DFT results

SnAl2Ga2O8 (No. 12) (uniaxial [001] strain of +1%) was studied in PBE, where its directional harmonic mean hole mass ⟨1/mh*⟩⁻¹ equals 2.899 m_e, its energy relative to the unstrained structure equals 0.736 meV per atom and its longitudinal stress in uniaxial tension (+) or compression (−) equals 2.224 GPa.
Within r2SCAN+rVV10, ZnCaO2 (No. 115) is found to have a directional harmonic mean hole mass ⟨1/mh*⟩⁻¹ of 3.156 m_e.
Within PBEsol, LiAuClI (Pmm2) is found to have a directional harmonic mean hole mass ⟨1/mh*⟩⁻¹ of 0.495 m_e.
GaInCdO4 (No. 74) (-0.75% equibiaxial strain in (100)) was studied in LDA (remark: doubtful), where its directional harmonic mean hole mass ⟨1/mh*⟩⁻¹ equals 1.328 m_e.
Within PBEsol, Pb2SbBr (No. 156) (remark: doubtful: the gap is so narrow that the bands may be inverted) is found to have a directional harmonic mean hole mass ⟨1/mh*⟩⁻¹ of 0.713 m_e.
Within r2SCAN+rVV10, ZrSiC2 (No. 160) is found to have a directional harmonic mean hole mass ⟨1/mh*⟩⁻¹ of 0.804 m_e.
Al2InSc3N6 (No. 5) was studied in PBEsol, where its directional harmonic mean hole mass ⟨1/mh*⟩⁻¹ equals 0.500 m_e.
ordered TiPtGe0.5Si0.5 (No. 160) (+1% equibiaxial strain in (11-20)) was studied in GLLB-SC, where its directional harmonic mean hole mass ⟨1/mh*⟩⁻¹ equals 0.661 m_e.
cotunnite-type CaH2 was studied in GLLB-SC, where its directional harmonic mean hole mass ⟨1/mh*⟩⁻¹ equals 1.750 m_e.
beta-Ge3N4 (No. 176) (uniaxial [0001] strain of +2.4%) was studied in PBEsol, where its directional harmonic mean hole mass ⟨1/mh*⟩⁻¹ equals 1.336 m_e.
Mg2HgSeTe2 (P3m1) was studied in r2SCAN, where its directional harmonic mean hole mass ⟨1/mh*⟩⁻¹ equals 0.246 m_e.
Pb3ZrSn2O9 (Pmm2) (+1% biaxial strain in the (001) plane, other dimensions held) was studied in r2SCAN (remark: doubtful), where its directional harmonic mean hole mass ⟨1/mh*⟩⁻¹ equals 1.740 m_e.
Within PW91, K4Au6S5 (P31m) is found to have a directional harmonic mean hole mass ⟨1/mh*⟩⁻¹ of 2.086 m_e.
Within mBJ, SnGeSi2O8 (Imm2) is found to have a directional harmonic mean hole mass ⟨1/mh*⟩⁻¹ of 1.587 m_e.
GePbC2 (P-6m2) was studied in LDA (remark: doubtful), where its directional harmonic mean hole mass ⟨1/mh*⟩⁻¹ equals 0.171 m_e.
Pb2ZnF6 (Immm) was studied in rev-vdW-DF2 (remark: doubtful), where its directional harmonic mean hole mass ⟨1/mh*⟩⁻¹ equals 2.886 m_e.